DFT results

ZnGa2Se4 [P-42m] by r2SCAN => conduction-band effective mass parallel to the ab plane 0.17 m_0, electron m* (∥ c) 0.18 m_0